DFT results

* a-InGaZnO<sub>4</sub> (cooling rate 270 K/ps), O vacancy holding one H (charge 0; as H on metal; the missing O was bonded to 2 In and 1 Zn; nearest metals In at 1.8 Å, In at 2.0 Å, In at 2.6 Å, Ga at 3.2 Å and Ga at 3.3 Å): r²SCAN (remark: not checked against measurements; a learned potential made the glass; this form is never the stable one in HSE06) second-moment width √M<sub>2</sub> of the full In, Ga and H ESR hyperfine envelope 437.0 mT, root-mean-square width of the entire electron spin resonance spectrum arising from indium, gallium and hydrogen hyperfine interactions (neglecting the nucleus that broadens it most) 54.1 mT, spin participation number divided by the number of atoms in the cell (N ≈ 170) 0.039